Sc2NO (C2/c), (001) surface, 11.1 Å film by DFT (r2SCAN) => surface energy 1.42 J/m²
CaPd4In2 (P42/mnm), (100) surface, 11.7 Å film by DFT-PBEsol => surface energy 1.17 J/m²
ZnGaNO (Pmc2₁, orthorhombic), (0 1 0) slab, d_slab = 5.6 Å by HSE12s (remark: doubtful: it includes the strain energy of another functional's geometry) => surface energy 1.35 J/m²
La₃GeS₂ (Immm, orthorhombic), (0 0 1) slab, d_slab = 12.5 Å by DFT-PBEsol => surface energy 0.92 J/m²
TaMoN (Cm, monoclinic), (0 1 0) slab, d_slab = 4.4 Å by DFT-PBEsol => surface energy 2.87 J/m²
Mg3La2Zn3 (R3m), (11-20) surface, 10.0 Å film by WC (remark: doubtful: it includes the strain energy of another functional's geometry) => surface energy 1.16 J/m²
Ca₃MnGa₃Ge₂ (P-62m, hexagonal), (10-10) slab, d_slab = 6.0 Å by DFT-PBEsol => surface energy 1.09 J/m²
ScZrS (P4/nmm, tetragonal), (1 0 0) slab, d_slab = 7.2 Å by SG4 (remark: doubtful: it includes the strain energy of another functional's geometry) => surface energy 1.53 J/m²
CuSnSb (F-43m), (110) surface, 9.1 Å film by WC (remark: doubtful: it includes the strain energy of another functional's geometry) => surface energy 0.58 J/m²
Na₄HgP₂ (R-3m, rhombohedral), (11-20) slab, d_slab = 5.0 Å by revTPSS (remark: doubtful: it includes the strain energy of another functional's geometry) => surface energy 0.35 J/m²
wurtz-stannite Ag₂ZnSiS₄, (1 1 0) slab, d_slab = 10.0 Å by DFT (r2SCAN) => surface energy 0.25 J/m²
Fe2Co3Pt4 (C2/m), (001) surface, 22.5 Å film by CHGNet 0.3.0 (machine-learned potential) => surface energy 1.27 J/m²